OH-terminated m-HfO₂(1̄11) (terminal OH: 2.3 nm⁻², bridging OH: 2.3 nm⁻²), surface Hf atom (bonded to 6 O, and to O of the adsorbate; 1.8 Å below the adsorbate-free surface's top heavy atom; one of 2 alike) beside reacted CF3COOH (split into C2F3O2 (on Hf) and H (on O)), at a coverage of 0.76/nm²
functional: HSE06 ΔSCF on r2SCAN+rVV10 geometries
remark: its lab check passed, but had no case like this; other products may be lower; less sure for a transition metal in a compound
core-level Hf 4f7/2 binding-energy shift (relative to the substrate's own line): 0.17 eV